First-principles data

ZnInGeAs3 (I-42d) (no spin) was studied in DFT-r2SCAN, where its theoretical density equals 5.41 g cm⁻³ and its crystal binding energy relative to isolated atoms equals 2.98 eV per atom.